First-principles data

With r2SCAN, we obtain for the neutral P vacancy in aluminum indium phosphide (AlIn3P4) in P-43m, cubic (32-atom cell, from the pure elements) a defect formation enthalpy ΔHf of 3.4 eV.